DFT results

| crystal | space group | system | experimental value | functional | remark | surface energy [J/m²] |
|---|---|---|---|---|---|---|
| YNi2Si2 | I4/mmm, no. 139 | (100) slab, 3.9 Å film | - | PET-OMat-S (machine-learned potential) | - | 1.65 |
| wurtzite ZnSe | P63mc | (11-20) surface, 6.0 Å film | ZnSe (F-43m): surface energy 0.6 J/m² ((110) face, fracture energy, fracture experiments) | DFT (PBEsol) | - | 0.39 |
| lithium metagermanate | Cmc21, no. 36 | (110) slab, 4.8 Å film | - | DFT (PBE) | doubtful: it includes the strain energy of another functional's geometry | 0.83 |
| NiSi | Pmmn | (010) surface, 8.2 Å film | - | PET-OMAD-S (machine-learned potential) | - | 1.87 |
| ordered Hf0.5Zr0.5N | P4/mmm, no. 123 | (110) slab, 9.1 Å film | - | PET-MAD-S 1.6 (machine-learned potential) | - | 1.39 |
| Ru2B3 | P63/mmc, no. 194 | (10-10) slab, 7.5 Å film | - | PET-MAD-S 1.6 (machine-learned potential) | - | 2.86 |
| hexagonal sodium bismuthide | P63/mmc, no. 194 | (0001) slab, 14.0 Å film | - | PET-MAD-S 1.6 (machine-learned potential) | - | 0.36 |
| Hf5TiC6 | C2/m, no. 12 | (100) slab, 14.5 Å film | - | PET-MAD-S 1.6 (machine-learned potential) | - | 3.76 |
| PdNiSi2 | Pmc21 | (010) surface, 17.5 Å film | - | MACE-MPA-0 (machine-learned potential) | - | 1.66 |
| ordered CdSe0.5Te0.5 | P3m1, no. 156 | (11-20) slab, 6.8 Å film | - | DFT (r2SCAN) | doubtful: it includes the strain energy of another functional's geometry | 0.27 |
| TaNbCTe | Imm2, no. 44 | (100) slab, 8.0 Å film | - | PET-MAD-S 1.6 (machine-learned potential) | - | 1.16 |
| alpha-iron | - | (110) slab, 9.8 Å film | Fe (Im-3m): mean surface energy 1.95 J/m² (in ultra high vacuum or helium) | MEAM (force field) | - | 2.35 |